Calculated properties

r2SCAN+rVV10 on rev-vdW-DF2 geometries predicts that an ordered monolayer of the alcohol C4H10O (R-OH → RO* + ½ H2, R = butyl) on bare Ru(0001) (5.29 molecules per nm², 1 per cell) (remark: not checked against measurements) has an energy of reaction per attached molecule starting from the unfunctionalised substrate and the gas (negative if downhill) of -1.08 eV and a bare-surface work function Φ_0 of 5.16 eV.

r²SCAN gives the 30° Shockley partial dislocation in aluminium antimonide (AlSb) (F-43m, No. 216) (Burgers vector 1/6⟨112⟩, line along ⟨110⟩, glide plane (111), core structure: glide set, with its core atoms paired along the line, dipole array with cores 21 Å apart) (remark: not checked against measurements) a smallest bond angle in the aluminum-core dislocation structure of 86 degrees, a maximum bond angle at the Al core of 129 degrees, a lower bound of the signed atomic volume change (Voronoi, vs. bulk) at the aluminum core of -4.9 % and an upper limit of the per-atom Voronoi volume change with respect to the perfect crystal, Al core of 9.4 %.

PBEsol ΔSCF on r2SCAN+rVV10 geometries gives a C atom (in C2H7OSi; bonded to 3 H and Si; one of 2 alike) of the adsorbed product of the step O-SiMe2(NMe2)* + H2O → O-SiMe2(OH)* + HNMe2 (earlier: SiMe2(NMe2)2 binds at O-H and loses NMe2 as HNMe2) on hydroxylated (-111) surface of monoclinic HfO2 with 2.3 terminal and 2.3 bridging OH groups per nm² (coverage 0.76 per nm²) (remark: its lab check passed, but had no case like this; the product may have lower forms) an E_B(C 1s) (adsorbate-free surface E_vac = 0, calibrated to one experimental line) of 289.31 eV.

LC-ωPBE-D3(BJ)/SMD//B3LYP-D4 predicts that the F⁻-promoted hydrolytic rupture of the silicon–silicon bond in a Si(OH)3-SiH3 cluster representing silicon in aqueous medium (3 further explicit waters, etchant at 1 mol/L, associative path) (remark: this method missed its lab check; the change with temperature is unreliable) has a log10 of the Eyring rate constant per bond (s⁻¹) at 80 °C and 1 M etchant of -2.0.

HSE06 ΔSCF on r2SCAN geometries predicts that an amorphous multicomponent oxide with In, Ga and Zn cations in a mole ratio of 1:2:1 (defect-free) (remark: such values missed their lab check; a learned potential made the glass) has a change in the mean binding-energy difference O 1s less In 3d (relative to crystalline In2O3, highest of 4 quenched samples) of 0.18 eV, a 1-sigma scatter of the change in the average XPS binding energy difference O 1s − In 3d (4 quenched samples) of 0.06 eV, a change in the mean binding-energy difference O 1s less Zn 2p (relative to crystalline ZnO, mean over 4 quenched samples) of -0.21 eV, a change in the mean binding-energy difference O 1s less Zn 2p (relative to crystalline ZnO, lowest of 4 quenched samples) of -0.32 eV, a change in the mean binding-energy difference O 1s less Zn 2p (relative to crystalline ZnO, highest of 4 quenched samples) of -0.13 eV and a 1-sigma scatter of the change in the average XPS binding energy difference O 1s − Zn 2p (4 quenched samples) of 0.08 eV.

HSE06 on r2SCAN geometries predicts that an O atom (bonded to 1 In, 1 Ga and 2 Zn at 1.96 to 2.17 Å) in low-density a-InGaZnO4 model with ρ = 5.24 g·cm⁻³ (defect-free, quenched sample 7) (remark: such values missed their lab check; a learned potential made the glass) has an oxygen-17 quadrupolar coupling C_Q of -1.46 MHz.

LAK gives hafnium lead carbide (Hf2PbC) (P63/mmc, No. 194) (r2SCAN structure) a ρλ along the a axis at constant λ of 9.79 ×10⁻¹⁶ Ω m², a ρλ along the c axis at constant λ of 40.6 ×10⁻¹⁶ Ω m² and a ρ_0λ from the directionally averaged conductivity in the constant-mean-free-path approximation of 13.1 ×10⁻¹⁶ Ω m².

HSE gives W on In's site with added H near the interface of amorphous Al2O3 on amorphous In3GaZn2O8 (0.3 Å into the amorphous In3GaZn2O8 from interface 1) (remark: one site in one model) a net spin magnetic moment in charge state +4 of 0.00 μB.

ωB97X-D3(BJ) gives gaseous Rh(Me-amd)(C2H4)2⁻ (doublet, anion of: (N,N'-dimethylacetamidinato)bis(ethylene)rhodium) a net Hirshfeld charge on the Rh atom of 0.34 e, a Hirshfeld charge on the N,N'-dimethylacetamidinato ligand of -0.52 e, a Hirshfeld charge on each ethylene ligand of -0.41 e, a Hirshfeld spin population on the Rh atom of 0.91, a Hirshfeld spin population on the N,N'-dimethylacetamidinato ligand of 0.10 and a Hirshfeld spin population on each ethylene ligand of 0.00.

HSE06 on r2SCAN geometries gives an In atom (bonded to 5 O; 2.63 Å from the defect) at an O vacancy holding one H (charge -1; as H on metal; the missing O was bonded to 3 In and 1 Ga; nearest metals Ga at 1.3 Å, In at 1.7 Å, In at 2.6 Å, In at 2.6 Å and In at 3.7 Å) in amorphous ternary oxide containing indium and gallium in a mole ratio of 3 to 1 (remark: such values missed their lab check, which had only other elements; a learned potential made the glass; metals trap two of the electrons, and in HSE06 such forms are almost never as stable as charge +1) a ¹¹⁵In quadrupolar coupling constant C_Q of -202 MHz.

r2SCAN ΔSCF on r2SCAN+rVV10 geometries gives a surface O atom (bonded to Si, and to Hf of the adsorbate; 0.3 Å below the adsorbate-free surface's top heavy atom) beside the adsorbed product of the step O-HfI3* + H2O → O-HfI2(OH)* + HI (earlier: HfI4 binds at O-H and loses I as HI) on α-cristobalite SiO2(101) surface with 4.9 single silanol groups per nm² (coverage 0.61 per nm²) (remark: its lab check passed, but had no case like this; the product may have lower forms) an E_B(O 1s) (adsorbate-free surface E_vac = 0, calibrated to one experimental line) of 537.23 eV, a ΔE_B(O 1s) relative to the substrate line of -0.74 eV, an initial-state contribution to the substrate-referenced oxygen 1s binding-energy shift of 0.03 eV and a final-state component of the O 1s CLS (referenced to the substrate line) of -0.77 eV.

B2GP-PLYP-D3(BJ)//ωB97X-D3(BJ) predicts that gaseous SiMe2Et (name: ethyldimethylsilicon) has an EA_ad of 0.82 eV.